Calculated properties

aqueous-phase [As(C4H4O6)(OH)] (trigonal pyramidal, singlet, ligand bound by 1 alcohol O and 1 carboxyl O, protonated at alcohol O and carboxyl O; ligand, in any protonation state: L-tartrate) was studied in ωB97M-V/SMD//B3LYP-D4 with no outer waters, where its Wiberg bond order from As to the ligand's alcohol O equals 0.76, its ligand carboxyl O–As Wiberg bond order equals 0.62 and its arsenic–hydroxo Wiberg bond order (WBO) equals 0.89.